a mean-field microkinetic model on r²SCAN+rVV10//rev-vdW-DF2 (worse than guessing on published processes) predicts that thermal ALD of Ru on Ru(0001) from Ru(tmm)(CO)3, then CH3CH2I, then H2 (doses: 10 Pa for 2 s then 100 Pa for 10 s then 100 Pa for 10 s, with 5 s purges, tmm: trimethylenemethane) (remark: this model missed its lab check; the model has no sink for the precursor's carbon, so any that stays limits growth; self-limited growth, with solid C favoured) has a net Ru growth per cycle at 300 °C of 2.8 atoms/nm².